Computed values

crystal	space group	case	theory	result
ScZrZn2 intermetallic	Fm-3m, No. 225	(110) facet, t_film = 4.7 Å	r2SCAN+SOC	work function φ 3.46 eV
Ta3IrRh2 intermetallic	P4/mmm, No. 123	-	PBEsol	formation enthalpy -0.52 eV per atom
KNaNb2O6	P4/mmm	-	SevenNet-l3i5+D3(BJ) (machine-learned potential)	volume per atom 12.9 Å3/atom
Pt9AlSn2 intermetallic	P4/mmm, No. 123	Co replacing Pt (site 3 of 4), 1 out of 36	r²SCAN	a-axis length 3.976 Å; cell length c 11.93 Å; average distance from the dopant site to its 12 nearest neighbors 2.798 Å; lattice volume change on a per-atom basis -0.385 %
IrCo3Si2 (iridium cobalt silicide)	Pmc2_1, No. 26	neutral interstitial O atom, cell size N_atoms = 24	PBEsol	electronic density of states near the Fermi level (within about 0.4 eV) 0.840 states/eV per atom; spin polarization near the Fermi level -12.13 %; net spin magnetization integrated over the cell 4.68 μB; largest single-site spin moment (m_max) 0.616 μB
Nb2Si (niobium silicide)	I4/mcm, No. 140	(101) facet, t_film = 9.8 Å	HSE12s	electronic density of states near the Fermi level (within about 0.2 eV) 0.636 states/eV per atom
Zr2TiIn intermetallic	P4/mmm, No. 123	-	r2SCAN-L	electronic density of states near the Fermi level (within about 0.4 eV) 1.135 states/eV per atom
La6Al2NO	Fm-3m, No. 225	Si replacing Al, 1 out of 8	r2SCAN+SOC	electronic density of states near the Fermi level (within about 0.4 eV) 0.521 states/eV per atom